{"formula": "a-InGaO (In:Ga = 1:5)", "case": "Ga atom (bonded to 4 O; 3.16 Å from the defect) at an O vacancy (charge 0; the missing O was bonded to 2 In and 2 Ga; nearest metals Ga at 1.0 Å, Ga at 2.2 Å, In at 2.2 Å, In at 2.8 Å and Ga at 3.2 Å)", "xc": "r2SCAN meta-GGA", "remark": "such values missed their lab check; a learned potential made the glass", "quadrupole interaction constant C_Q of the ⁷¹Ga nucleus [MHz]": 26.6, "EFG asymmetry parameter η": 0.62}
{"formula": "bilayer of BiTeBr (Te-Bi-Br from the bottom) on BiTeBr (Br-Bi-Te from the bottom) in AcB BcA stacking", "case": "bottom-up stacking notation, uppercase anions", "xc": "HSE06-D3(BJ) on r2SCAN+rVV10 geometries", "remark": "not checked against measurements; sensitive to the layer spacing, which this method didn't relax", "energy relative to AcB CaB stacking [meV per unit cell]": 186.42}
{"formula": "free-standing 8-cation-layer (11-20) slab of hexagonal P-3m1 La2O3", "case": "2 adsorbed H2O per face per 41 Å² surface unit cell, indices based on a 3.9 × 3.9 × 6.1 Å unit cell", "xc": "LDA on r2SCAN+rVV10 geometries", "remark": "the same calculation in r2SCAN+rVV10 missed its lab check", "γ_surf (mean of both faces, relative to the crystal and free H2O at 0 K) [J/m2]": -0.1, "adsorption energy per H2O relative to the bare film (negative if favorable) [eV]": -1.758}
{"formula": "zinc-blende InP", "case": "P-on-In antisite defect neighboring H in an interstitial position, charge +1, C3v symmetry, local vibrational mode: the 8th highest of 9 found about its light atoms, in a phonon gap", "xc": "r2SCAN meta-GGA", "remark": "further local modes may be missing", "fraction of the mode's kinetic energy on a nearby In atom (3rd largest contribution among 3 such atoms)": 0.05, "displacement angle θ relative to ⟨111⟩ (defect P) [°]": 1}
{"formula": "bare Au(111)", "case": "ordered monolayer of the sulfonic acid C18H38O3S (R-SO3H → RSO3* + ½ H2, R = octadecyl), 4.58 molecules per nm², 1 per cell", "xc": "BEEF-vdW on rev-vdW-DF2 geometries", "remark": "this kind of calculation missed its lab check; such changes were mostly too negative; without the herringbone reconstruction", "change in work function after coating (Δφ) [eV]": -1.16}
{"formula": "free-standing (0001)-cut membrane of corundum-structured Al2O3 (R-3c) comprising 7 cationic layers", "case": "hkl in the 4.8 × 4.8 × 13.0 Å setting, 2×2 supercell, unpassivated, 2 Ca-substituted Al sites and 1 O vacancy per 78 Å² cell, dopants in the centre of the film", "xc": "one-shot HSE06 on r2SCAN+rVV10 orbitals and geometries", "remark": "not checked against measurements; includes a lasting rearrangement of the host", "solution energy (taking up rock-salt CaO and giving off corundum) [eV per Ca]": 2.136}
{"formula": "anatase TiO2:Y,Li (1 Y replacing Ti, 1 interstitial Li, 16-formula-unit cell)", "case": "lowest-energy configuration found, zero stress, space group P1, axes of the ideal anatase cell with a ≤ b", "xc": "r2SCAN+rVV10", "remark": "not checked against measurements", "cell parameter a [Å]": 3.813, "lattice constant b [Å]": 3.830, "c lattice parameter [Å]": 9.602, "formula-unit volume [Å^3]": 35.05, "largest cell-angle deviation Δθ_max from 90° [°]": 0.1}
{"formula": "a-GaZnO (Ga:Zn = 1:5)", "case": "O atom (bonded to 1 Ga and 2 Zn; 3.21 Å from the defect) at interstitial H (charge -1; as a hydroxyl; nearest metals Ga at 2.2 Å, Ga at 2.5 Å, Zn at 2.6 Å, Zn at 2.6 Å and Zn at 2.9 Å)", "xc": "r2SCAN meta-GGA", "remark": "such values missed their lab check; a learned potential made the glass; it may ionize in a larger cell; metals trap two of the electrons, and in HSE06 such forms are almost never as stable as charge +1", "electric quadrupole coupling constant C_Q of the O-17 nucleus [MHz]": 3.52, "EFG asymmetry parameter η": 0.74}
{"formula": "AbbA BccB stacking of GaSe-type Ga2SeTe (Te-Ga-Ga-Se from the bottom) on GaSe-type Ga2SeTe (Se-Ga-Ga-Te from the bottom)", "case": "bottom-up stacking notation, uppercase anions", "xc": "optB86b-vdW", "remark": "not checked against measurements; sensitive to the choice of valence shells", "perpendicular distance between facing atomic planes of neighbouring layers [Å]": 3.463}
{"formula": "intermediate of the gas-phase ligand exchange Ir(acac)3 + BH3 → IrH(acac)2 + BH2OC(CH3)(CHC(CH3)(O))", "case": "singlet, with both the old and the new bonds; acac: acetylacetonate", "xc": "PW6B95-D3(BJ)//ωB97X-D3(BJ)", "remark": "not checked against measurements", "ΔH(298 K) relative to separated reactants [kJ mol⁻¹]": -92.4}
{"formula": "Nb3Al", "sg": "Pm-3n", "case": "free-standing 0.46 nm thick (100) film, 3 atomic layers, both faces Al/Nb-terminated", "xc": "r2SCAN meta-GGA", "remark": "magnetic here, unlike the bulk, perhaps spuriously", "relaxed interlayer distance between layers 1 and 2 from the top [Å]": 1.199, "relaxed interlayer distance between layers 2 and 3 from the top [Å]": 1.199}
{"formula": "diamond(100)-(2×1) with one H per dimer atom, HF coverage 1.0 nm⁻²", "case": "removal of one surface atom as CH2(g), 1.01 nm² slab cell", "xc": "RPBE//r2SCAN+rVV10", "remark": "not checked against measurements; a rebuilt layer, which a real surface needn't reach; an upper bound", "ΔE_removal at the most favorable site found, with any ligands drawn from the surface [eV]": 5.05}
{"formula": "rearranged bare C54-TiSi2(001) carrying 5.1 adsorbed N per nm²", "case": "reaction 1/2 N2(g) → N(surface), 1.57 nm² slab cell", "xc": "r2SCAN+rVV10", "remark": "not checked against measurements; a rebuilt layer, which a real surface needn't reach", "mean differential reaction energy over the range from zero to this coverage [eV]": -1.69, "average reaction energy from 3.8 per nm² to this coverage [eV]": -1.60}
{"formula": "a-GaZnO (Ga:Zn = 5:1)", "case": "Zn atom (with a share of the trapped electrons; neighbours O at 1.91, 1.99 and 2.16 Å; nearest metal Ga at 2.34 Å; 2.56 Å from the defect) at interstitial H (charge -1; as a hydroxyl; nearest metals Zn at 2.5 Å, Ga at 2.5 Å, Zn at 2.6 Å, Ga at 2.8 Å and Ga at 3.0 Å)", "xc": "HSE06 ΔSCF on r2SCAN geometries", "remark": "not checked against measurements; a learned potential made the glass; metals trap two of the electrons; without the cell's charged background, about 0.2 eV higher per unit of positive charge", "Zn 2p binding energy relative to the average for zinc in the defect-free film [eV]": -0.78}
{"formula": "(NH2 + H)/AlN(10-10) at a coverage of one NH2 on each surface Al and one H on each surface N", "case": "reaction N-H* + N-Ti(NH2)3* → (N)2Ti(NH2)2* + NH3 (condensation; following N-H* + TiCl4 → N-TiCl3* + HCl and then N-TiCl3* + NH3 → N-TiCl2(NH2)* + HCl and then N-TiCl2(NH2)* + NH3 → N-TiCl(NH2)2* + HCl and then N-TiCl(NH2)2* + NH3 → N-Ti(NH2)3* + HCl; the grafted Ti is bonded to one NH and one NH2 of the surface), A_cell = 0.93 nm²", "xc": "rev-vdW-DF2//r2SCAN+rVV10", "remark": "not checked against measurements", "energy of the separated products relative to the initial state [eV]": 0.66, "E_rxn to the separated products, at the best site found [eV]": -0.17, "surface reaction energy before desorption of the gaseous product [eV]": -0.09, "desorption energy E_des of the gaseous product [eV]": 0.75}
{"formula": "amorphous indium gallium zinc oxide with an atomic ratio of In:Ga:Zn = 2:3:1", "case": "Ga atom (bonded to 4 O; 3.32 Å from the defect) at interstitial H (charge +1; as a hydroxyl; nearest metals Ga at 2.5 Å, Zn at 2.6 Å, Zn at 2.8 Å, In at 2.9 Å and In at 2.9 Å)", "xc": "HSE06 on r2SCAN geometries", "remark": "such values missed their lab check; a learned potential made the glass", "quadrupole interaction constant C_Q of the ⁷¹Ga nucleus [MHz]": -1.6}
{"formula": "unmodified aluminum (111)", "case": "ordered monolayer of the sulfonic acid C12H26O3S (R-SO3H → RSO3* + ½ H2, R = dodecyl), 4.84 molecules per square nanometre, with 1 in the computational cell", "xc": "rev-vdW-DF2", "remark": "this kind of calculation missed its lab check", "height of the monolayer's topmost atom above that of the uncoated surface, excluding hydrogen atoms [Å]": 15.5}
{"formula": "(0001) face of beta-Si3N4 bearing 6.0 chlorine atoms and 6.0 NH groups per square nanometer", "case": "etch step (*N)2(*NH)SiCl + HF(g) + HF(g) → (*N)(*NH)SiClF + *NH + HF(g) (HF breaking the Si-N back bond (to *N), with a second HF as the proton's relay), A_cell = 1.50 nm²", "xc": "r2SCAN+rVV10", "remark": "the saddle covers only a later part of the step; charges from the smooth valence density", "atoms-in-molecules charge on the reacting nitrogen atom in the transition structure [e]": -1.99, "atoms-in-molecules charge on the reacting silicon atom in the transition structure [e]": 3.07}
{"formula": "zinc-blende GaAs", "sg": "F-43m", "case": "Bi on Ga's site, charge +2, atom: Ga with 4 As at 2.44 to 2.48 Å, 4.1 Å from the defect", "xc": "r2SCAN meta-GGA", "net Bader charge on Ga in the ground state [e]": 0.66, "Bader charge difference Δq of Ga (defective minus pristine crystal) [e]": -0.01}
{"formula": "hydroxylated (101) face of α-cristobalite SiO2 with 4.9 OH nm⁻² present as single silanols", "case": "band of the antisymmetric Hf-Cl stretch of Cl bonded to Hf (mixed with the torsion of OH bonded to Si; one mode per cell) at the reacting site before the step O-HfCl3* + H2 → O-HfHCl2* + HCl (earlier: HfCl4 binds at O-H and loses Cl as HCl), 1.6 nm² per periodic cell", "xc": "r2SCAN+rVV10", "remark": "not checked against measurements; less sure, as it couples to atoms that were held", "infrared intensity I⊥ (per cell, field perpendicular to the surface plane) [km/mol]": 6.2}
{"formula": "Pt grown on Pt(111) by thermal CpPtMe3/HCHO ALD", "case": "doses: 10 Pa for 2 s then 100 Pa for 10 s, with 5 s purges", "xc": "a mean-field microkinetic model on r2SCAN+rVV10//rev-vdW-DF2 (worse than guessing on published processes)", "remark": "this model missed its lab check; the precursor already loosens a ligand as it lands; the model has no sink for the precursor's carbon, so any that stays limits growth; no growth of Pt, with solid C favoured; that may be false, as this functional puts deposition too far uphill", "net growth per cycle (GPC) of Pt at 100 °C [atoms/nm²]": 0.015, "net growth per cycle (GPC) of Pt at 300 °C [atoms/nm²]": 0.00, "net growth per cycle (GPC) of Pt at 400 °C [atoms/nm²]": 0.00}
{"formula": "rutile GeO2", "case": "substitutional Tc impurity at the Ge site, charge +2, spin 1/2, about D2h symmetry, nucleus: O with 1 Tc at 1.88 Å and 2 Ge at 1.92 to 1.99 Å, 1.88 Å from the atom with the most spin, mean of 4 alike", "xc": "HSE06 hybrid DFT", "a_iso(¹⁷O) [MHz]": 2.27, "anisotropic ¹⁷O hyperfine coupling constant b (A∥ = a + 2b) [MHz]": -6.46, "eQV_zz/h at the ¹⁷O nucleus [MHz]": 2.60, "EFG asymmetry parameter η": 0.31, "spin-up minus spin-down electron count in the atom's Voronoi cell [electrons]": 0.019, "l = 1 component of the spin population in the atom's PAW sphere [electrons]": -0.004}
{"formula": "scandium-doped In2O3 (Ia-3) containing 4.8×10²⁰ cm⁻³ of substitutional Sc_In (1.56% of that sublattice)", "case": "r2SCAN cell dimensions of the dopant-free crystal, periodic neutral dopants on 6-coordinate sites with O ligands, local point group 2, spin-orbit effects excluded", "xc": "r2SCAN meta-GGA", "remark": "not checked against measurements; another form is close in energy, and other methods may prefer it", "dopant-induced VB edge shift (host-core reference) [eV]": -0.001, "spectral weight PKm(k) of the valence band edge state [%]": 98, "Sc-projected weight of the valence-band edge [%]": 0.0, "host-core-aligned shift of the conduction band minimum (CBM) with doping [eV]": 0.047, "conduction-band-edge spectral weight after doping [%]": 99, "proportion of the CBM wavefunction residing on Sc [%]": 0.3}
{"formula": "surface reaction ZrCl3* → ZrCl2* + Cl* on aluminum-terminated D023-ZrAl3(110)", "xc": "harmonic transition-state theory on RPBE//rev-vdW-DF2", "decadic logarithm of the forward rate coefficient in s⁻¹ at 200 °C": 8.7, "decadic logarithm of the forward rate coefficient in s⁻¹ at 300 °C": 9.4, "decadic logarithm of the forward rate coefficient in s⁻¹ at 400 °C": 9.8, "log10 of the backward rate constant in site⁻¹ s⁻¹ at 300 °C and unit coverages": 5.9}
{"formula": "normal Si-O bond in the near-interface region of the SiO2/Si(001) stack", "case": "0.5 Å into the Si from interface 1, total charge 0, reaction: Si-O + H2O → Si-OH + H-O", "xc": "r2SCAN meta-GGA", "remark": "one path at one site in one model; not checked against measurements", "initial-state energy relative to the isolated neutral site and gas-phase H2O [eV]": -0.26, "TS energy referenced to the separated reactants, neutral site and gas-phase H2O [eV]": 1.25, "formation energy of the final state from the neutral site and gas-phase H2O [eV]": 0.49}
{"formula": "baddeleyite-type HfO2", "case": "substitutional Sn impurity at the Hf site neighboring a substitutional Ti impurity at the Hf site, charge -1, spin 1/2, about C1 symmetry, nucleus: Ti with 7 O at 2.02 to 2.28 Å, part of the defect and with the most spin", "xc": "HSE06 hybrid DFT", "spin-up minus spin-down electron count in the atom's Voronoi cell [electrons]": 0.904, "site-projected net spin of s character (PAW sphere) [electrons]": 0.005, "l = 1 component of the spin population in the atom's PAW sphere [electrons]": 0.007, "d-orbital spin population in the atom's PAW sphere [electrons]": 0.871}
{"formula": "aqueous [Sn(C6H4O2)2]²⁻", "case": "distorted seesaw, singlet, ligand bound by 4 phenolic O; ligand, in any protonation state: catecholate", "xc": "ωB97M-V/SMD//B3LYP-D4 with no outer waters", "intrinsic atomic orbital (IAO) charge of the Sn atom [e]": 0.95, "mean intrinsic atomic orbital charge per catecholate ligand [e]": -1.48}
{"formula": "TaC", "sg": "Fm-3m", "case": "free-standing 0.67 nm thick (100) film, 3 atomic layers, 300 K, current along [001]", "xc": "RPBE on rescaled r2SCAN geometries", "remark": "not checked against measurements", "Sharvin conductance per unit width [G₀/nm]": 7.68, "specific ballistic conductance Gb/A [×10¹⁵ S/m²]": 0.882, "ballistic conductance per unit area normalised by its bulk value": 0.950, "σ/σ_bulk in the constant relaxation time approximation with τ = τ_bulk": 0.770}
{"formula": "hafnium zirconium oxide HfZrO4", "sg": "No. 65", "case": "Ag in an interstitial position", "xc": "DD-RSH-CAM", "remark": "a lower state may be missing; the carriers may be the host's own; this method missed its lab check on levels", "ZPL of the conduction-band-to-defect transition (initial charge state +2) [eV]": 4.32, "lattice reorganization energy λ (e⁻ capture, initial q = +2) [eV]": 1.33, "avg. phonon energy (e⁻ capture at q = +2) [meV]": 67, "classical barrier height Eb for radiationless electron capture at defect charge +2 [eV]": 1.69, "Eem (radiative e⁻ capture, initial charge +2) [eV]": 3.00, "photoluminescence linewidth at 300 K for recombination of a conduction-band electron with the defect in charge state +2 [eV]": 0.76}
{"formula": "one bromine atom introduced into the amorphous WSi2 structure", "case": "in one cell, at the most stable site, with nearby atoms W 2.48, W 2.52, Si 2.81, Si 2.81 Å away, without zero-point energy", "xc": "r2SCAN meta-GGA", "remark": "not checked against measurements; a site's energy may be too low, if the glass itself settled; a most stable site has a host atom moved to another place, and a lower one may have been missed; a learned potential made the glass", "energy change per atom on dissolving from Br2 gas into the most stable site [eV]": 1.26}
{"formula": "Co(0001) (clean)", "case": "band of the symmetric Co-F stretch of F bonded to two Co and Mo (mixed with the Mo-F stretch of F bonded to two Co and Mo; 2 modes per cell) at the reacting site after the step MoF6 → MoF5* + F*, 0.8 nm² per periodic cell", "xc": "r2SCAN+rVV10", "remark": "the product may have lower forms", "avg. bond length (stretching bonds) [Å]": 2.108, "Cartesian spring constant between the bonded atoms along the internuclear axis [eV/Å²]": 2.5, "contrib. of named motion to band [%]": 59}
{"formula": "Rh_Ir defect 4.4 Å beneath the Al/Ir-terminated (110) surface of IrAl", "xc": "RPBE on rescaled rev-vdW-DF2 geometries", "remark": "the same calculation in rev-vdW-DF2 missed its lab check on pure metals", "E_sub (Rh replacing Ir, solid Rh and Ir as references) [eV]": -0.25}